SevenNet-0 (machine-learned potential) gives MgZnSc4N4F4 (F-43m) a formation energy referenced to the F-43m phases of MgSc2N2F2 and ZnSc2N2F2 of -22.70 meV atom⁻¹, an isotropic Poisson ratio (VRH) of 0.377, a polycrystalline longitudinal elastic wave velocity vl of 6.353 km/s, a polycrystalline shear wave velocity of 2.819 km/s and a θD^el of 397.9 K.